(1 0 0) Pb5STe4 surface (C2/m), 12.9 Å thick film by HSE → theoretical direct gap E_g,dir 1.476 eV
BaIrRhCu (R3m) by PET-OMat-S (machine-learned potential) (remark: without LO-TO splitting) → maximum zone-center phonon frequency (no LO-TO splitting) 203 cm^-1
Chevrel phase CaMo6Se8 by r²SCAN → N(E) within ~0.4 eV of E_F 0.393 states/eV per atom
Ag2B2SSe3 (C2) by HLE17 (remark: doubtful) → hole eff. mass (directional harmonic avg.) 0.965 m_0
BaCaAu2 (Fm-3m), neutral Ca-on-Ba antisite defect (CaBa), 32 atoms per supercell by GGA-PBEsol → N(E) within ~0.4 eV of E_F 0.627 states/eV per atom
Pb4Se3Te (Cmmm), neutral Se vacancy (VSe) (site 2 of 2), 32 atoms per supercell by LC-ωPBE → theoretical width of the largest electronic gap close to E_F 3.563 eV, theoretical highest occupied to lowest unoccupied eigenvalue gap 3.563 eV
CaTi4O8 (R-3m), neutral O vacancy (VO) (site 2 of 2), 26-atom host supercell, chemical potentials taken from the elemental phases by HSE (remark: doubtful: it includes the strain energy of another functional's geometry) → ΔE_f 5.7 eV
Fe4Co3 (I4/mmm) by GGA-PBEsol (remark: without LO-TO splitting) → maximum zone-center phonon frequency (no LO-TO splitting) 305 cm^-1
SnSi3C (Imm2) by GGA-PBEsol → formation energy per atom 0.4 eV atom⁻¹
Cu2ZnGeSe4 (Fmm2) by PBE0 → theoretical bandgap 1.5 eV [experiment: Cu2ZnGeSe4 (phase not stated): band gap = 1.63 eV (direct)]
(1 1 0) L21 NbCo2Ga surface, 6.2 Å thick film by GGA-PBEsol → work function φ 4.5 eV
TiRh2Sn (I4/mmm), neutral Sn-on-Ti antisite defect (SnTi), 32 atoms per supercell by r²SCAN → average nearest-neighbor outward relaxation at the defect site 0.038 Å, maximum host-atom displacement 0.052 Å
(10-11) HfCo2P2 surface (P-3m1), 13.9 Å thick film by PBEsol+DMFT → largest lasting magnetic moment of any d shell in the paramagnetic regime 0.727 μB, max. d-shell μ_inst 1.446 μB, quasiparticle mass enhancement factor m*/m_b 1.709
ScAlO3 perovskite (Pnma), Ta on the Al site (TaAl), 12.5% Ta doping by mBJ → total spin moment per cell 2 μB, maximum site-projected spin moment 1.101 μB
MnReIr8 (P4/m) by r²SCAN → formation energy per atom -0.1 eV atom⁻¹
NbNi7 (P-6m2), Al on the Ni site (AlNi) (site 3 of 3), 1-in-21 replacement by r²SCAN → N(E) within ~0.4 eV of E_F 1.073 states/eV per atom
(1 1 0) Co2NiGa3 surface (P4/mmm), 3.9 Å thick film by HISS → work function φ 4.6 eV
Ba3In2WO9 (P-3m1), neutral Ba vacancy (VBa) (site 2 of 2), 45 atoms per supercell by r²SCAN → average nearest-neighbor outward relaxation at the defect site 0.121 Å, maximum host-atom displacement 0.234 Å
NiPt (I41/amd), (001) surface, 3.8 Å film by HSE → N(E) within ~0.2 eV of E_F 0.451 states/eV per atom, spin polarization P close to the Fermi level -43.15 %, maximum site-projected spin moment 1.292 μB
Cs2Li2CdHgSe4 (C222) by GGA-PBEsol (remark: doubtful) → static dielectric constant ε_0 12
orthorhombic AgInSe2 by r²SCAN → formation energy per atom -0.5 eV atom⁻¹ [experiment: AgInSe2 (I-42d): formation enthalpy = -241.8 kJ/mol]
BaPtCu (P-6m2), neutral B interstitial, 24-atom cell, from the pure elements by rMS-RPBEl (remark: doubtful: it includes the strain energy of another functional's geometry) → ΔE_f 1.2 eV
Ba2Cd2As3 (C2/m), neutral As vacancy (VAs) (7-fold site), 42 atoms per supercell by r²SCAN → average nearest-neighbor outward relaxation at the defect site -0.062 Å, maximum host-atom displacement 0.340 Å
A15 V3Pd (Pm-3n), Ca on the vanadium site (Ca_V), 4.17% Ca doping by GGA-PBEsol → cell length a 4.788 Å, average nearest-neighbor distance at the 14-coordinate dopant site 2.870 Å, relative variation of the volume per atom 2.417 %
Sc12TiIn3 (P4/mmm), Al on the In site (AlIn) (site 1 of 2), 1-in-6 replacement by PET-OMAD-S (machine-learned potential) → substitution energy E_sub 0.2 eV
Hf6CoP2 (P31m), Mo substituting for Hf (14-fold site), 1 in 18 by GGA-PBEsol → substitution energy E_sub 0.4 eV
VNbO4 (Cmm2), (100) surface, 9.9 Å film by r²SCAN → total magnetic moment per atom 0.2 μB/atom
(11-20) LiSrP surface (P-6m2), 6.4 Å thick film by r2SCAN+D4+SOC → IP 3.3 eV
C15 NbCr2 (Fd-3m), Sn substituting for Nb, 1 in 8 by r²SCAN → N(E) within ~0.4 eV of E_F 0.859 states/eV per atom
La2Ni3Si2 (C2/m) by r2SCAN+rVV10 → N(E) within ~0.2 eV of E_F 0.675 states/eV per atom
Co2ZrSi2 (I4/mmm), Hf substituting for Co, 1 in 10 by r2SCAN+rVV10 → substitution energy E_sub 2.2 eV
PtAu2 (I4/mmm) by GGA-PBEsol → N(E) within ~0.4 eV of E_F 0.486 states/eV per atom